Simulation summary

Formula; Symmetry; Theory; Remark; Enthalpy of mixing ΔH_mix from the I-42d end members MgSiP2 and BeSiP2 [meV atom⁻¹]
MgBeSi2P4; I-4; r²SCAN; doubtful: the cell and its end members may not have kept one structure; 52.94